Simulation summary

Ru (Fm-3m), pure shear stress on the (111) plane in the [1-10] direction by DFT-r2SCAN -> ρv² of the slowest elastic wave under 7% shear strain 127.8 GPa
GaSe-type In2SeTe bilayer in AbbA CbbC stacking with the layers facing each other through their Te planes, each layer Te-In-In-Se from the interface outward, atomic planes listed from the bottom, A/B/C for anions and a/b/c for cations by rev-vdW-DF2 (remark: not checked against measurements) -> VB edge position relative to E_vac on the upper side -5.660 eV, vacuum-aligned CBM (top-side vacuum reference) -4.932 eV
HfZrO4 (Pc), Cr on Hf's site, net spin 1 μB at charge +1 and 2 μB at charge 0 by DFT-HSE06 (remark: from an extrapolated curve; such barriers missed their lab check, and real ones can be far lower) -> classical barrier to electron trapping by the defect in charge state +1, from configuration-coordinate curves 2.24 eV
ferroelectric orthorhombic HfO2, Sc replacing Hf neighboring Si replacing Hf (ScHf–SiHf), charge -2, spin 1/2, about C1 symmetry, nucleus: O with 1 Si at 1.69 Å, 1 Sc at 2.13 Å and 1 Hf at 2.17 Å, 1.69 Å from the atom with the most spin by PBEsol on HSE06 geometries (remark: the electron may be partly the host's own) -> Fermi contact hyperfine coupling a_iso of ¹⁷O -44.4 MHz, uniaxial hyperfine constant b of the oxygen-17 nucleus (A∥ = a + 2b) -8.02 MHz, ∫(ρ↑ − ρ↓) dV over the atom's Voronoi cell 0.052 electrons
pristine α-Al2O3(0001), ordered monolayer of the carboxylic acid C7H5F9O2 (R-COOH → RCOO* + H*, R = 1H,1H,2H,2H-perfluorohexyl, H* on a surface anion), 1-molecule cell, 2.56 molecules/nm² by rev-vdW-DF2 (remark: this kind of calculation missed its lab check; includes a rearrangement of the surface) -> SAM thickness (uncoated surface's top atom to molecules' top atom, H atoms excluded) 7.4 Å
Cu (Fm-3m), random distribution of Hf on the Cu sublattice, c = 2.9/100 per lattice site by r2SCAN on PBEsol geometries -> rough proportion of the projected density of states (PDOS) at the Fermi energy due to copper 92 %, rough proportion of the projected density of states (PDOS) at the Fermi energy due to hafnium 8 %
HfSiO4 (I41/amd), B on Si's site next to La on Hf's site, in its lowest form at each charge by DD-r2SCAN (remark: not checked against measurements) -> ΔV_rel (q = -1, EF = EV) 11.0 Å³, relaxation volume of the defect with charge -1, electron chemical potential at the CBM 7.1 Å³
CHOH adsorbed on Mo(110) already carrying 2.7 N(CH3)2 adsorbates per square nanometre, in-plane cell area 1.12 nm² by RPBE//rev-vdW-DF2 (remark: the same calculation in rev-vdW-DF2 missed its lab check on clean surfaces) -> E_form (ref. CH4(g), H2O(g), H2(g)) 1.80 eV